First-principles data

cubic ordered In0.25Al0.75As (P-43m, No. 215), Ge_{As}, ordered compound, μi set to the pure elements by r²SCAN with HSE06 band edges (remark: not checked against measurements) -> ΔHf (EF = E_VBM + Eg/2) 1.48 eV, favoured charge state with the Fermi energy at the middle of the band gap -1 e
1T-hafnium(IV) sulfide, Ru_{i}, Δμi = 0 for all elements, relative to the elemental phases by r²SCAN+rVV10 with HSE06 band edges (remark: a lower state may be missing; not checked against measurements) -> ΔHf (EF = E_VBM + Eg/2) 0.23 eV, favoured charge state with the Fermi energy at the middle of the band gap 2 e
2H-molybdenum(IV) selenide (P6_3/mmc, No. 194), Ir_{Mo}, Δμi = 0 for all elements, relative to the elemental phases by rev-vdW-DF2 with HSE06 band edges (remark: a lower state may be missing; not checked against measurements) -> ΔHf (EF = E_VBM + Eg/2) 3.31 eV, favoured charge state with the Fermi energy at the middle of the band gap 0.00 e
C-type lanthanum(III) oxide, S_{O}, Δμi = 0 for all elements, relative to the elemental phases by r²SCAN with HSE06 band edges (remark: not checked against measurements) -> ΔHf (EF = E_VBM + Eg/2) 3.02 eV, favoured charge state with the Fermi energy at the middle of the band gap 0.00 e